Calculated properties

SrSO3 (space group P21/m), vanadium substituting for S, on 1 of 6 sublattice sites
functional: DFT-PBEsol
net spin moment of the cell: 1 μB

HgZn3S2Te2 (space group P3m1), Sb substituting for Te (site 1 of 4), 1 in 12
functional: DFT-PBEsol
remark: doubtful
net spin moment of the cell: 0.322 μB
largest spin moment on one atom: 0.031 μB

WMoSe4 (space group P-6m2), vanadium substituting for W, on 1 of 4 sublattice sites
functional: rev-vdW-DF2
remark: doubtful: the moment doesn't fit the electron count, so bands are partly filled on this k-mesh
net spin moment of the cell: 0.635 μB
largest spin moment on one atom: 0.273 μB

rocksalt BaS (space group Fm-3m), neutral interstitial Li atom (Li_{i}), 32-site supercell
functional: PBE0
remark: doubtful
net spin moment of the cell: 1 μB

Ba2LaRuO6 (space group R-3), Ir substituting for Ru (Ir_{Ru}), doped with 25% iridium
functional: optB86b-vdW
remark: doubtful: the moment doesn't fit the electron count, so bands are partly filled on this k-mesh
net spin moment of the cell: 6.558 μB
largest spin moment on one atom: 1.846 μB

CsRbSnI6 (space group F-43m), neutral Rb vacancy (V_{Rb}), 36-site supercell
functional: DFT-PBE
remark: doubtful: the moment doesn't fit the electron count, so bands are partly filled on this k-mesh
net spin moment of the cell: 0.875 μB
largest spin moment on one atom: 0.037 μB

HgCd2S2Se (space group P3m1), In substituting for Cd (In_{Cd}) (next to 3 S and 1 Se), doped with 25% indium
functional: MS2
remark: doubtful
net spin moment of the cell: 0.002 μB
largest spin moment on one atom: 0.000 μB

Sb4PTe5, 2D slab, intermediate pair
functional: DFT-PBE
remark: doubtful
net spin moment of the cell: 0.154 μB
largest spin moment on one atom: 0.040 μB
interaction energy of the pair (negative for attraction): 0.104 eV

HfZrO4 (space group Pc), neutral Hf vacancy (V_{Hf}), 24-site supercell
functional: DFT (r2SCAN)
net spin moment of the cell: 4 μB
largest spin moment on one atom: 0.734 μB

In5AlP6 (space group Pm), neutral P vacancy (V_{P}) (site 6 of 6), 24-site supercell
functional: WC
remark: doubtful
net spin moment of the cell: 0.153 μB
largest spin moment on one atom: 0.011 μB

Cs2PdC2 (space group P-3m1), Ga substituting for C (Ga_{C}), on 1 of 12 sublattice sites
functional: DFT-PBE
net spin moment of the cell: 1 μB
largest spin moment on one atom: 0.269 μB

GaAl2N3 (space group P3m1), C substituting for N (C_{N}) (next to 4 Al), on 1 of 12 sublattice sites
functional: PBE+D3
remark: doubtful: the moment doesn't fit the electron count, so bands are partly filled on this k-mesh
net spin moment of the cell: 0.830 μB
largest spin moment on one atom: 0.430 μB